Computed values

* orthorhombic KLiCu2Br4 (I222, no. 23), +1% strain applied along the [010] axis: HISS theoretical smallest valence-to-conduction band gap at the same k-point 5.086 eV
* tetragonal In4SnSb (P4mm, no. 99): r2SCAN theoretical energy band gap 0.00 eV
* rock-salt barium monoxide (Fm-3m, no. 225), -1% (001) biaxial strain: PBEsol theoretical smallest valence-to-conduction band gap at the same k-point 1.780 eV; vs measured: unstrained BaO (NaCl type, Fm-3m): smallest direct gap = 3.98 eV (single crystal, 2 K, direct gap at X point)
* orthorhombic Mg5SSe4 (Immm, no. 71): r2SCAN lowest zone-center optical phonon frequency (negative if imaginary) 96.93 cm⁻¹, mean κ_lat (T = 300 K) 6.270 W m-1 K-1, mean κ_lat of the monoisotopic crystal at T = 300 K 6.366 W m-1 K-1
* trigonal Pd2Cd3 (P-3m1, no. 164): r2SCAN+rVV10 average DOS within approximately ±0.2 eV of the Fermi level 0.353 states/eV per atom
* CoIr2NiSi2 (I-4): PET-OMat-S (machine-learned potential) E_form -0.40 eV/atom
* monoclinic SrMgPO4F (C2/c, no. 15): SevenNet-0+D3(BJ) (machine-learned potential) lowest zone-center optical phonon frequency (negative if imaginary) 52.03 cm⁻¹
* orthorhombic Na2Pd3O4 (Immm, no. 71): LDA (remark: doubtful: it includes the strain energy of another functional's geometry) E_form -1.12 eV/atom